DFT results

| Compound | Functional | Remark | Solute segregation energy from the preferred site in bulk tungsten (negative for binding) [eV] |
|---|---|---|---|
| in-plane B diffusion in the Σ5 (310)/[001] symmetric tilt GB of BCC W | RPBE | the same calculation in r2SCAN missed its lab check | -3.93 |